First-principles data

1. Au1 Hg1 P2 Pb1 [Cm], -3.6% [001] uniaxial strain: DFT-PBE density of electronic states g(E) within roughly 0.2 eV on either side of the Fermi level 0.382 states/eV per atom
2. ScAsGa4Al2N8 [I-4m2], on the lattice of ScInGa4Al2N8: DFT-PBE density of electronic states g(E) within roughly 0.4 eV on either side of the Fermi level 0.070 states/eV per atom
3. HfZrNb4N6 [C2/m]: DFT-PBEsol formation energy -1.5 eV per atom
4. wurtzite GaN [P63mc], +1.5% uniaxial strain along [11-20], other dimensions held: DFT-PBEsol calculated Eg 1.8 eV [experiment: unstrained GaN (2H, P63mc): band gap = 3.4 eV]
5. Pb2 Pd1 Zn1 [Pmm2]: DFT-PBEsol cell volume per atom 23 A^3/atom
6. Ga2 S1 Se1 [P63mc], +1% [1-100] uniaxial strain: PBE+D3(BJ) cell volume per atom 23 A^3/atom
7. Bi1 In2 Sb1 Te6 [R3m]: SevenNet-0+D3(BJ) (machine-learned potential) formation energy -0.3 eV per atom
8. Mg3 O4 Zn1 [Cmmm]: DFT-PBEsol (remark: without LO-TO splitting) highest Γ-point phonon frequency 549 cm-1
9. rutile TiO2 [P42/mnm], +1.5% biaxial strain in the (100) plane: optB86b-vdW E(ε) − E(0) 4.339 meV per atom, avg. in-plane stress (+ = tension) 4.691 GPa
10. C2 Si1 V1 [P63mc]: DFT-PBEsol cell volume per atom 11 A^3/atom
11. Ag1 K5 S3 [P-62m]: DFT-PBEsol (remark: doubtful) orientationally averaged effective hole mass (harmonic average) 4.115 m_e
12. Al2 S3 [Cc]: DFT-PBEsol mass density 2.346 g/cm3, average distance from each atom to its closest neighbor 2.226 angstrom, lattice parameter a 11.16 angstrom, cell parameter along the b axis 6.406 angstrom, cell length c 6.978 angstrom, β (conventional cell) 121.6 ° [experiment: Al2 S3 (γ, ordered-vacancy wurtzite type, trigonal): density = 2.36 g/cm³]